DFT results

We ran r2SCAN meta-GGA on the (101̄7) face of TmFe₂O₄ (R3̄m, #166) (terminated by O over a half-occupied layer of Fe and O) and found that its E_surf is 1.01 J/m^2. We ran r2SCAN meta-GGA on the (101) surface of Cu3AsSe2S2 (C2) (ending in Cu3AsSe2S2 over Cu3AsSe2S2) and found that its E_surf is 0.30 J/m^2. We ran r2SCAN meta-GGA on the (001) surface of ZnGa2SiAs4 (I-42m) (ending in half a plane of Ga over 2 As) and found that its E_surf is 0.97 J/m^2. We ran r²SCAN+rVV10 on the (001) face of alphaII-vanadyl phosphate (terminated by O over 4 O) and found that its E_surf is 0.21 J/m^2. We ran r2SCAN meta-GGA on the (112̄4) face of Ba₃(BO₃)P (P6₃/mmc, #194) (terminated by O over Ba) (remark: The ionisation energy lies outside the usual range, so it may be wrong) and found that its E_surf is 0.65 J/m^2. When the (101̄0) face of Ba₃ZnTiWO₉ (P6₃mc, #186) (terminated by a half-occupied layer of Ba₂Zn₂ over O) is calculated with r2SCAN meta-GGA, the E_surf is 0.90 J/m^2. When the (210) face of B20 rhodium silicide (terminated by Si over Si) is calculated with r2SCAN meta-GGA, the E_surf is 1.68 J/m^2. When the (201) face of ordered LaSe₀.₇₅S₀.₂₅ (Cmmm, #65) (terminated by La over La₂Se₃S) is calculated with r²SCAN+rVV10, the E_surf is 0.75 J/m^2. We ran r²SCAN+rVV10 on the (100) face of Ba₂SrSb₂ (P2₁/c, #14) (terminated by Sr over Sb) and found that its E_surf is 0.58 J/m^2. When the (001) face of La₅Sn₂O₁₂ (C2/m, #12) (terminated by a half-occupied layer of La over 2 O and La) is calculated with r2SCAN meta-GGA, the E_surf is 0.90 J/m^2. We ran r2SCAN meta-GGA on the (101) face of Ti₃RuO₈ (Immm, #71) (terminated by a half-occupied layer of O over a half-occupied layer of RuO₂, a half-occupied layer of O and Ti) and found that its E_surf is 1.36 J/m^2. We ran r2SCAN meta-GGA on the (100) face of LaCrSe₃ (Pnma, #62) (terminated by Se over La) and found that its E_surf is 0.66 J/m^2. We ran r²SCAN+rVV10 on the (010) face of Nb₂PS₁₀ (P2₁2₁2, #18) (terminated by S over 4 S) and found that its E_surf is 0.18 J/m^2. When the (101) surface of CoF2 (P42/mnm) (ending in F over Co) is calculated with r²SCAN+U, the E_surf is 0.73 J/m^2. We ran r²SCAN+rVV10 on the (001) face of AgMgSn₂Te₄ (P2/m, #10) (terminated by a half-occupied layer of AgSn over Te) and found that its E_surf is 0.50 J/m^2. We ran r2SCAN meta-GGA on the (001) face of germanium disulfide (I4̄2d, #122) (terminated by a half-occupied layer of Ge over 2 S) and found that its E_surf is 0.55 J/m^2.